compound & symmetry & system & theory & result \\
\hline
Al$_3$AsGa$_4$Sb$_6$ & #1 & neutral vacant gallium site (site 3 of 4), 42-site supercell, all Δμ = 0 relative to the elemental phases & DFT-PBEsol & E$_f$ 2.11 eV \\
C$_3$N$_5$Ta$_3$W$_5$ & #6 & neutral vacant carbon site (next to 3 Ta and 2 W), 32-site supercell & DFT (r2SCAN) & mean outward relaxation of the nearest neighbours around the defect -0.046 angstrom; maximum host-atom displacement Δr$_{max}$ 0.348 angstrom \\